| Crystal | Symmetry | Case | Functional | Remark | Result |
|---|---|---|---|---|---|
| Ca3As2P | P-62m | +1.5% uniaxial strain along [0001], other dimensions held | SevenNet-0 (machine-learned potential) | - | energy relative to the unstrained cell 1.294 meV/atom; uniaxial stress, positive in tension 1.044 GPa |
| TiPtGe | P-6m2 | - | AM05 | doubtful | mean Fermi velocity 2.643 10⁵ m/s |
| Ba3PbZr2O9 | P-3m1 | - | PBEsol | - | bulk modulus 149 GPa |
| LuScB2O6 | R-3 | under uniaxial strain of +1% in the [0001] direction | CAM-B3LYP | without LO-TO splitting | highest zone-center phonon 1267 cm⁻¹ |
| Rb2PdF3Br | Amm2 | - | GW (G₀W₀@r2SCAN) | - | calculated band gap 4.77 eV |
| ScPd2Ag | P4/mmm | on the lattice of ScPd2Cu | WC | - | density of states within about 0.2 eV of the Fermi level 0.262 states/eV per atom; mean Fermi velocity 2.828 10⁵ m/s |
| SrCaSe4 | C2 | - | PET-OMat-S (machine-learned potential) | - | energy of mixing from SrSe2 and CaSe2 in the C2/c structure 2.739 meV/atom |
| Bi2InSe4Cl | C2/m | - | PBEsol+D3 | - | formation energy -0.62 eV per atom |
| wurtzite boron monophosphide | - | - | PBEsol | - | energy relative to the zinc blende structure 9.72 meV/atom |
| Zr6AlO | R-3 | - | PBEsol | - | phonon-limited resistivity at 300 K 113.3 μΩ cm |
| Sc4Al3 | P6/mmm | - | optB88-vdW | - | density of states within about 0.2 eV of the Fermi level 1.276 states/eV per atom |
| Zr2Ti2Pd3PtSi4 | Fmm2 | - | HSE06 | - | highest zone-centre vibration of the computed cell 349.2 cm⁻¹; energy of mixing from ZrTiPt2Si2 and ZrTiPd2Si2 in the P-4m2 structure 0.760 meV/atom |
| InSnSb | P3m1 | keeping the AuSnSb lattice | PBEsol | - | calculated band gap 0.00 eV |
| In2Al3GaAs4P2 | Cm | external pressure of 4 GPa | evGW@r2SCAN | - | calculated band gap 1.53 eV |
| ZrAuPdAl | F-43m | - | r2SCAN+SOC | - | density of states within about 0.2 eV of the Fermi level 0.426 states/eV per atom; mean Fermi velocity 5.889 10⁵ m/s |
| HfZrGeP | R3m | - | PBEsol+SOC | doubtful: it includes the strain energy of another functional's geometry | formation energy -0.98 eV per atom |
| HgBe7S5Se3 | P3m1 | - | r2SCAN | - | lowest optical phonon at the zone centre (negative if imaginary) 28.53 cm⁻¹ |
| RbIrTe2 | P63/mmc | - | PBEsol | - | hole mass (harmonic mean over directions) 0.730 m_e; shear modulus (Hill average) 25.08 GPa; Young's modulus (Hill average) 64.10 GPa; elastic constant C11 109.6 GPa; elastic constant C12 43.08 GPa |
| Be5MgS4Te2 | P3m1 | - | r2SCAN | - | bulk modulus 72 GPa |
| Fe2SiGe | P4/mmm | - | PBEsol+DMFT | - | largest lasting moment of a d shell in the paramagnet 0.120 μB; largest instantaneous moment of a d shell 1.613 μB; mass enhancement of the quasiparticles 1.322 |
| MgCdZnTe3 | R3m | - | SevenNet-l3i5+D3(BJ) (machine-learned potential) | - | bulk modulus 42 GPa |
| MgMnCo4Au2N2 | I4/mmm | - | r2SCAN | without LO-TO splitting | highest zone-center phonon 639 cm⁻¹ |
| KF3 | R-3m | - | PBEsol | - | elastic constant C33 81.02 GPa; elastic constant C44 8.40 GPa; Poisson's ratio (Hill average) 0.306; longitudinal speed of sound in a polycrystal 3.912 km/s; transverse speed of sound in a polycrystal 2.069 km/s; elastic Debye temperature 281.3 K |
| Si4GeSn3 | P2 | -1.2% uniaxial strain along [001] | r2SCAN+SOC | - | volume 25.4 Å³ per atom |
| WPd2Ag | P4/mmm | (001) biaxial strain, ε = -0.75% | MACE-MPA-0 (machine-learned potential) | - | lowest optical phonon at the zone centre (negative if imaginary) 77.66 cm⁻¹ |
| InGaAlP3 | P3m1 | (0001) biaxial strain, ε = +1% | PBEsol | - | calculated smallest direct gap 1.005 eV |
| Cu2AgSbTe4 | C2/m | - | PBEsol | doubtful: the cell and its end members may not have kept one structure | energy of mixing from Ag3SbTe4 and Cu3SbTe4 in the C2/m structure 17.25 meV/atom |
| Ag2Si | R-3m | - | r2SCAN | - | resistivity times mean free path, ρλ (along c) 24.54 10⁻¹⁶ Ω m² |
| Pd3CuSn2 | P4/mmm | - | MACE-MPA-0 (machine-learned potential) | - | bulk modulus 109 GPa |
| SnPtO4 | P2/m | - | PBEsol | - | hole mass (harmonic mean over directions) 1.930 m_e; shear modulus (Hill average) 89.81 GPa; Young's modulus (Hill average) 233.4 GPa; Poisson's ratio (Hill average) 0.299; longitudinal speed of sound in a polycrystal 5.866 km/s |
| gallium orthotantalate | F-43m | - | mBEEF | doubtful | hole mass (harmonic mean over directions) 3.835 m_e |
| W2GaC | P63/mmc | external pressure of 6 GPa | r2SCAN | - | lattice constant a 3.018 Å; density 14.47 g/cm³; mean distance to the nearest neighbour 2.261 Å; shortest distance from C to its first shell of neighbours 2.110 Å; longest distance from C to its first shell of neighbours 2.110 Å; change in volume -2.630 % |